r2SCAN+rVV10 with HSE06 band edges run on film of I4/mmm NbPd3(101) on I-42d CdSnAs2(110) (remark: this method failed a lab check: a barrier's change between two metals on one substrate) finished: n-SBH = -0.03 eV, p-SBH = 0.22 eV
r2SCAN+rVV10 with HSE06 band edges run on In(101)/Li3PO4(010) stack finished: n-SBH = 4.00 eV